Calculated properties

Q: What does HISS give for TiNb [No. 139]?
A: The calculated bandgap is 0.0 eV.

Q: What does DFT (PBEsol) give for ordered Ga0.25Al0.75As [No. 121]?
A: The mean atomic volume is 23 Å³ per atom.